Computed values

compound  space group  functional  remark  result
Co-Ni-Cu-Al compound Co2NiCu3Al6  Cm  AM05  doubtful  highest spin magnetic moment among all atomic sites 0.010 Bohr magnetons
Rh-Co compound RhCo4  P-6m2  DFT (PBEsol)  -  unit cell dimension a 2.538 Å; c 20.14 Å